Computed values

Mg2Rb2AsP (space group P-6m2, hexagonal) by r²SCAN+rVV10 => magnetic moment per atom 0.00 μ_B/atom
KCsO (space group F-43m, cubic) by r²SCAN+rVV10 => magnetic moment per atom 0.00 μ_B/atom
NiFeZr4 (space group I422, tetragonal) by DFT (r2SCAN) => magnetic moment per atom 0.00 μ_B/atom
LiSr(O2)3 (space group Pm-3) by DFT (PBE) => magnetic moment per atom 0.38 μ_B/atom